| compound | symmetry | case | functional | result |
|---|---|---|---|---|
| In₃AlN₃P(112̄0) slab | P3m1, trigonal | 8.9 Å thick | DFT (PBEsol) | ionization potential 4.75 eV |
| Ir₂PdSi₂ | P4/mbm, tetragonal | neutral palladium monovacancy, 40-atom supercell, referenced to the pure elements | PET-OMat-S (machine-learned potential) | defect formation energy 0.72 eV |
| CoCu2 | Fm-3m | (111) surface, 15.6 Å film | MACE-MPA-0 (machine-learned potential) | surface energy 0.85 J/m² |
| ordered Zr₂.₅Ti₂.₅Ge₃ | Amm2, orthorhombic | neutral germanium-on-titanium antisite defect (8-fold site), 32-atom supercell | HSEsol | density of states within about 0.4 eV of the Fermi level 0.414 states/eV per atom |